Simulation summary

According to HSE06+D3(BJ), Re₂SSeTe₂ in P1̄, #2 has an electron band mass of 1.37 m_e.

According to DFT-LDA, the (112̄0) face of Na₂O₂Sr in P3̄m1, #164 (11.2 Å film) (remark: doubtful: it includes the strain energy of another functional's geometry) has a surface energy γ of 1.07 J m-2.

At the HSE06 hybrid DFT level, Ga₂V₃ in P4/mbm, #127 shows a mean density of states in a window of roughly ±0.2 eV centred on E_F of 0.388 states/eV per atom.

According to DFT-LDA, a neutral Zr interstitial in Zr6Al2P in P-62m (27-atom cell) has a mean density of states in a window of roughly ±0.4 eV centred on E_F of 0.918 states/eV per atom.

At the r2SCAN meta-GGA level, an iron-on-molybdenum substitution in CrMo₂W in P4/mmm, #123 (1 in 16) (remark: doubtful: the cells may be in different spin or electronic states, so their differences needn't come from the stated change) shows a substitutional energy of 0.60 eV.

At the vdW-DF-C09 level, Ta3WC3 in R3m shows a computed energy gap of 0.00 eV.

According to HSE06 hybrid DFT, CoGePt in P3m1, #156 has a mean density of states in a window of roughly ±0.2 eV centred on E_F of 0.281 states/eV per atom, a spin polarisation of the electronic states near the Fermi level of -27.79 % and a maximum spin magnetic moment on a single atom of 1.985 Bohr magnetons.

According to DFT (PBEsol), a tin-on-gallium substitution (site 1 of 2) in barium gallate in Cc, #9 (1 in 8) has a substitutional energy of 1.87 eV.